DFT results

Within strained cells' stresses (r2SCAN+U), Sr2Ti3O8 [C2/m] is found to have an input longitudinal modulus for the AMSET calculation of 193 GPa.

Within strained cells' stresses (r2SCAN+rVV10), BaCuScTe3 [Cmcm] is found to have an input longitudinal modulus for the AMSET calculation of 79 GPa.

BeGeN2 [Pna21] was studied in strained cells' stresses (r2SCAN), where its input longitudinal modulus for the AMSET calculation equals 418 GPa.

Within strained cells' stresses (r2SCAN), monoclinic SrBiO3 is found to have an input longitudinal modulus for the AMSET calculation of 196 GPa.

Within strained cells' stresses (r2SCAN+rVV10), MgZn2Te3 [Cc] is found to have an input longitudinal modulus for the AMSET calculation of 73 GPa.

Within strained cells' stresses (r2SCAN+rVV10), AlSe [P63/mmc] is found to have an input longitudinal modulus for the AMSET calculation of 56 GPa.

Mg4TiN4 [Cmcm] (temperature: 900, bands: hse06, carriers: holes, doping: 19) was studied in strained cells' stresses (r2SCAN), where its input longitudinal modulus for the AMSET calculation equals 221 GPa.

Cu2Ga2Te3S [C2] was studied in strained cells' stresses (r2SCAN), where its input longitudinal modulus for the AMSET calculation equals 101 GPa.

chalcopyrite BeSnAs2 [I-42d] (temperature: 900, bands: hse06, carriers: holes, doping: 19) was studied in strained cells' stresses (r2SCAN), where its input longitudinal modulus for the AMSET calculation equals 130 GPa.

TiSn9O20 [C2/m] was studied in strained cells' stresses (r2SCAN), where its input longitudinal modulus for the AMSET calculation equals 343 GPa.

Within strained cells' stresses (r2SCAN), Ca3CdO4 [Pmmn] is found to have an input longitudinal modulus for the AMSET calculation of 142 GPa.

Within strained cells' stresses (r2SCAN), ScAlCO [P63mc] is found to have an input longitudinal modulus for the AMSET calculation of 356 GPa.